Calculated properties

formula & system & method & remark & result \\
\hline
dissociation step *Mo(PF₂)(PF₃)₃ → *Mo(PF₃)₃ + *PF₂ on the (110) facet of Mo & - & RPBE//rev-vdW-DF2 & this method puts whole depositions too far uphill & reaction energy for separately adsorbed reactants and products -0.40 eV \\
the reaction CCHCHCHCCHC* → CCHCCHCHCC* + H* on Ru(10-11) & - & rev-vdW-DF2 & not checked against measurements & reaction energy for separately adsorbed reactants and products 0.11 eV \\
amorphous SiO₂ with a surface OH concentration of 4.1 per nm² & reaction O-H* + (O)2SiCl2* → (O)3SiCl* + HCl (later ligand exchange; following O-H* + SiCl4 → O-SiCl3* + HCl and then O-H* + O-SiCl3* → (O)2SiCl2* + HCl; the grafted Si is bonded to two O of the surface), lateral cell area of 1.45 nm² & rev-vdW-DF2//r2SCAN+rVV10 & not checked against measurements; may be largely strain; one patch of a glass that a learned potential made & reaction energy including product desorption 1.01 eV; ΔE_rxn (adsorbed products, before desorption) 0.75 eV; desorption energy of the gaseous product 0.25 eV \\
hydroxylated α-Al₂O₃ substrate, (0001) face, bridging OH site density 15.3 nm⁻² & reaction O-H* + (O)2AlEt* → (O)3Al* + C2H6 (later ligand exchange; following O-H* + AlEt3 → O-AlEt2* + C2H6 and then O-H* + O-AlEt2* → (O)2AlEt* + C2H6; the grafted Al is bonded to one Al, two O and one OH of the surface), lateral cell area of 1.37 nm² & r2SCAN+rVV10 & not checked against measurements & reaction energy including product desorption 1.73 eV; best-site reaction energy, products separated 1.35 eV \\
H-terminated Si₀.₅Ge₀.₅(100)-(2×1) (one H per dimer atom) & reaction Ge2H6 → GeH3* + GeH3* (opening one of the surface's Si-Ge bonds), slab cell with a surface area of 1.22 nm² & rev-vdW-DF2//r2SCAN+rVV10 & not checked against measurements; one random arrangement of the alloy & reaction energy from the separated reactants to the adsorbed products 1.14 eV \\
dissociation step *CF₃CO → *CF₃ + *CO on the (111) facet of Rh & - & rev-vdW-DF2 & not checked against measurements & reaction energy for separately adsorbed reactants and products -0.88 eV \\
reaction Mo(Cp)* → Mo* + (Cp)* on Si-terminated hexagonal MoSi2(10-11) & - & RPBE//rev-vdW-DF2 & this method puts whole depositions too far uphill & reaction energy for separately adsorbed reactants and products 2.24 eV \\
the reaction CHCHCHCHCHCH* → 2 CHCHCH* on Cu(111) & - & optB88-vdW//rev-vdW-DF2 & not checked against measurements & reaction energy for separately adsorbed reactants and products 1.27 eV \\
dissociation step *CHCCHCHC → *CCHCHC + *CH on the (0001) facet of Co & - & optB88-vdW//rev-vdW-DF2 & not checked against measurements & reaction energy for separately adsorbed reactants and products 0.42 eV \\
Si₃N₄ (amorphous, surface F: 4.3 nm⁻², surface NH: 4.3 nm⁻²) & etch step (*N)SiF3 + F2(g) → *NF + SiF4(g) (F2 breaking the last Si-N back bond; once the site has reacted with 2 HF), Si center with bond distances of 1.57, 1.58 and 1.58 Å to F and 1.67 Å to N before reaction, 1.67 Å bond cleaved, 1.16 nm² simulation cell & RPBE//r2SCAN+rVV10 & not checked against measurements; its edge-sharing tetrahedra may be unusually reactive; one patch of a glass that a learned potential made; one site of one small amorphous model; the surface is metastable, as it has a lower form & reaction energy from separated reactants to separated products -3.06 eV \\
hydrogenated amorphous silicon carbide (a-SiC:H, 42 at.% H, Si₄₀C₄₄H₆₀ cell) & reaction Si-Si + HF → Si-F + H-Si of one molecule with one Si-Si bond, local geometry of one site picked for a low-lying saddle point: 2.47 Å bond from the attacked Si (bound to 3 C, 1 Si) to the leaving Si (bound to 3 C, 1 Si, angles to the bond 101°, 110° and 119°) & PBE0-D3(BJ) on r2SCAN+rVV10 geometries & the same calculation in r2SCAN+rVV10 missed its lab check on reaction energies; the glass is a bond-switching model & reaction energy relative to the gas-phase molecule and the pristine glass (negative = exothermic) -0.99 eV \\
the reaction AlClI3* → AlClI2* + I* on Al-terminated Al3Ti(110) & - & r2SCAN+rVV10//rev-vdW-DF2 & this method puts whole depositions too far uphill; a bond is so stretched that an adsorbate may be little more than its pieces & reaction energy for separately adsorbed reactants and products -0.90 eV \\
amorphous HfO₂ with a surface OH concentration of 6.7 per nm² & reaction O-H* + O-Hf(NEtMe)3* → (O)2Hf(NEtMe)2* + HNEtMe (later ligand exchange; following O-H* + Hf(NEtMe)4 → O-Hf(NEtMe)3* + HNEtMe; the grafted Hf is bonded to two O and one OH of the surface), lateral cell area of 1.19 nm² & RPBE//r2SCAN+rVV10 & not checked against measurements; one patch of a glass that a learned potential made & best-site reaction energy, products separated -1.07 eV; ΔE_rxn (adsorbed products, before desorption) -0.46 eV \\
Si(100)-(2×1) with H-Si-Si-H surface dimers (one H per dimer atom) & reaction Si-H* + HfCp(OMe)3 → Si-Hf(C5H5)(OMe)2* + MeOH (HfCp(OMe)3 = (cyclopentadienyl)trimethoxohafnium), slab cell with a surface area of 1.18 nm² & HSE06-D3(BJ)//r2SCAN+rVV10 & not checked against measurements & reaction energy from the separated reactants to the adsorbed products -0.04 eV; reaction energy from the separated reactants to the separated products 0.23 eV; desorption energy of the gaseous by-product 0.27 eV \\
Al–F scission on Al/Rh-terminated RhAl(110) (*Al(N(CH₃)₂)F → *Al(N(CH₃)₂) + *F) & - & optB88-vdW//rev-vdW-DF2 & this method puts whole depositions too far uphill & reaction energy for separately adsorbed reactants and products 1.04 eV \\
the reaction Si2H6* → 2 SiH3* on Si/Ti-terminated C54-TiSi2(131) (axes a < b < c) & - & r2SCAN+rVV10//rev-vdW-DF2 & not checked against measurements & reaction energy for separately adsorbed reactants and products -1.52 eV \\